Calculated properties

| Formula | System | Method | Remark | Result |
|---|---|---|---|---|
| amorphous Ga<sub>2</sub>O<sub>3</sub> (a-Ga<sub>2</sub>O<sub>3</sub>) | nearest metal to an H on metal at interstitial H (charge -1) | LAK on r²SCAN geometries | such values missed their lab check; a learned potential made the glass; some sites aren't minima in HSE06; some sites include a lasting rearrangement of the glass; most sites probably have a lower form | magnitude of the ⁷¹Ga quadrupole coupling constant C_Q, averaged over 33 sites where the metal is Ga 24.6 MHz; absolute ⁷¹Ga C_Q (lowest of 33 sites where that metal is Ga) 6.8 MHz; largest absolute ⁷¹Ga NQCC (C_Q) across 33 sites where that atom is Ga 46.3 MHz; 1σ spread of the ⁷¹Ga NQCC (C_Q, absolute value) across 33 Ga-occupied sites 9.6 MHz; mean magnitude of the ⁷¹Ga quadrupole coupling constant C_Q over the 18 sites bonded to 3 O and 1 H 24.4 MHz; mean magnitude of the ⁷¹Ga quadrupole coupling constant C_Q over the 12 sites bonded to 4 O and 1 H 25.5 MHz |
| gallium zinc oxide (amorphous, 1 Ga per 1 Zn) | metal with a share of the trapped electrons at an O vacancy (charge 0) | HSE06 on r²SCAN geometries | such values missed their lab check; a learned potential made the glass; some sites include a lasting rearrangement of the glass | magnitude of the ⁷¹Ga quadrupole coupling constant C_Q, averaged over 38 sites where the metal is Ga 23.7 MHz; absolute ⁷¹Ga C_Q (lowest of 38 sites where that metal is Ga) 12.3 MHz; largest absolute ⁷¹Ga NQCC (C_Q) across 38 sites where that atom is Ga 55.8 MHz; 1σ spread of the ⁷¹Ga NQCC (C_Q, absolute value) across 38 Ga-occupied sites 9.0 MHz |
| amorphous Ga-Zn oxide (Ga:Zn = 1:5) | nearest metal to an H on metal at an O vacancy holding one H (charge +1) | DFT-r2SCAN | such values missed their lab check; a learned potential made the glass; some sites include a lasting rearrangement of the glass | largest absolute ⁷¹Ga NQCC (C_Q) across 10 sites where that atom is Ga 29.0 MHz; 1σ spread of the ⁷¹Ga NQCC (C_Q, absolute value) across 10 Ga-occupied sites 7.2 MHz |
| amorphous 1:3:2 indium-gallium-zinc oxide | nearest metal to an H on metal at interstitial H (charge -1) | LAK on r²SCAN geometries | such values missed their lab check; a learned potential made the glass; some sites include a lasting rearrangement of the glass; most sites probably have a lower form | magnitude of the ⁷¹Ga quadrupole coupling constant C_Q, averaged over 12 sites where the metal is Ga 20.1 MHz; absolute ⁷¹Ga C_Q (lowest of 12 sites where that metal is Ga) 7.2 MHz; largest absolute ⁷¹Ga NQCC (C_Q) across 12 sites where that atom is Ga 40.1 MHz; 1σ spread of the ⁷¹Ga NQCC (C_Q, absolute value) across 12 Ga-occupied sites 7.9 MHz; mean magnitude of the ⁷¹Ga quadrupole coupling constant C_Q over the 5 sites bonded to 3 O and 1 H 20.5 MHz; mean magnitude of the ⁷¹Ga quadrupole coupling constant C_Q over the 6 sites bonded to 4 O and 1 H 20.5 MHz |